DFT-r2SCAN gives Ta₂MoB₂ (tantalum molybdenum boride) (P4/mbm, #127) a net moment of 0.00 μB/atom.